Calculated properties

According to r2SCAN, C54 TiSi2 in Fddd has an α²F-weighted log-average phonon energy from r2SCAN of 30.9 meV and a λ⟨ω²⟩ (r2SCAN) of 350 meV².